HISS predicts that Hf3Ti2In (space group Cmmm) has a calculated VBM–CBM gap of 0.0 eV.